formula	symmetry	method	result
Bi1 Pa1 Te4	P2/m, #10	r2SCAN shifted to the HSE06 gap + spin-orbit coupling	refractive index at long wavelengths 3.49; electronic permittivity 12.2; refractive index at 589 nm 4.49; birefringence at long wavelengths 0.739; birefringence at 589 nm 1.374; onset of direct absorption at 1 per μm 1.44 eV
K1 Rb2 S4 V1	Pmmn, #59	r2SCAN+rVV10 shifted to the HSE06 gap	refractive index at long wavelengths 2.13; electronic permittivity 4.55; refractive index at 589 nm 2.39; birefringence at long wavelengths 0.072; birefringence at 589 nm 0.195; onset of direct absorption at 1 per μm 2.54 eV
Na6SbO5I	F-43m	r2SCAN shifted to the HSE06 gap	refractive index at long wavelengths 1.69; electronic permittivity 2.86; refractive index at 589 nm 1.74; Abbe number 16; onset of direct absorption at 1 per μm 2.98 eV; calculated onset above band gap 0.06 eV
NaSrBiCl6	P-31c	r2SCAN+rVV10 shifted to the HSE06 gap	refractive index at long wavelengths 1.83; electronic permittivity 3.37; refractive index at 589 nm 1.88; birefringence at long wavelengths 0.037; birefringence at 589 nm 0.039; Abbe number 24
Sr3(AsO4)2	P21/c	r2SCAN shifted to the HSE06 gap	refractive index at long wavelengths 1.63; electronic permittivity 2.66; refractive index at 589 nm 1.65; birefringence at long wavelengths 0.029; birefringence at 589 nm 0.030; Abbe number 55
Fe2 Mn3 O8	C2/m, #12	r2SCAN+U shifted to the HSE06 gap	refractive index at long wavelengths 2.86; electronic permittivity 8.18; refractive index at 589 nm 2.38; birefringence at long wavelengths 0.731; birefringence at 589 nm 0.312; onset of direct absorption at 1 per μm 1.13 eV
Cs2 Sc1 Se4 Y1	P-3m1, #164	r2SCAN+rVV10 shifted to the HSE06 gap	refractive index at long wavelengths 2.32; electronic permittivity 5.37; refractive index at 589 nm 2.47; birefringence at long wavelengths 0.082; birefringence at 589 nm 0.122; onset of direct absorption at 1 per μm 3.22 eV
CrIrCl6	C2	r2SCAN+U+rVV10 shifted to the HSE06 gap	refractive index at long wavelengths 2.11; electronic permittivity 4.45; refractive index at 589 nm 2.20; birefringence at long wavelengths 0.127; birefringence at 589 nm 0.163; Abbe number 13
F3 I1 Sn2	Cmcm, #63	r2SCAN shifted to the HSE06 gap	refractive index at long wavelengths 2.15; electronic permittivity 4.60; refractive index at 589 nm 2.27; birefringence at long wavelengths 0.140; birefringence at 589 nm 0.189; Abbe number 12
Br6 Cs1 Pb1 Y1	P312, #149	r2SCAN shifted to the HSE06 gap + spin-orbit coupling	refractive index at long wavelengths 1.84; electronic permittivity 3.40; refractive index at 589 nm 1.91; birefringence at long wavelengths 0.041; birefringence at 589 nm 0.052; Abbe number 18
C7H7N3O2S	P-1, #2	r2SCAN+rVV10 shifted to the HSE06 gap	refractive index at long wavelengths 1.98; electronic permittivity 3.90; refractive index at 589 nm 2.17; birefringence at long wavelengths 0.746; birefringence at 589 nm 1.088; onset of direct absorption at 1 per μm 2.68 eV
Br5 Li4 Tl1	P3m1, #156	r2SCAN+rVV10 shifted to the HSE06 gap	refractive index at long wavelengths 1.79; electronic permittivity 3.19; refractive index at 589 nm 1.83; birefringence at long wavelengths 0.042; birefringence at 589 nm 0.044; Abbe number 22
Ag2 Ba1 Ge1 S2 Se2	C2, #5	r2SCAN+rVV10 shifted to the HSE06 gap	refractive index at long wavelengths 2.54; electronic permittivity 6.43; refractive index at 589 nm 2.75; birefringence at long wavelengths 0.219; birefringence at 589 nm 0.282; onset of direct absorption at 1 per μm 2.51 eV
M'-yttrium tantalate	P2/c, #13	r2SCAN shifted to the HSE06 gap	refractive index at long wavelengths 2.03; electronic permittivity 4.13; refractive index at 589 nm 2.07; birefringence at long wavelengths 0.109; birefringence at 589 nm 0.118; Abbe number 43
Ag2 S3 Si1	Cmc2_1, #36	r2SCAN shifted to the HSE06 gap	refractive index at long wavelengths 2.44; electronic permittivity 5.94; refractive index at 589 nm 2.59; birefringence at long wavelengths 0.030; birefringence at 589 nm 0.049; onset of direct absorption at 1 per μm 2.85 eV
K2 La1 Pu1 S4	P2/m, #10	r2SCAN+rVV10 shifted to the HSE06 gap	refractive index at long wavelengths 2.13; electronic permittivity 4.52; refractive index at 589 nm 2.23; birefringence at long wavelengths 0.176; birefringence at 589 nm 0.243; onset of direct absorption at 1 per μm 2.60 eV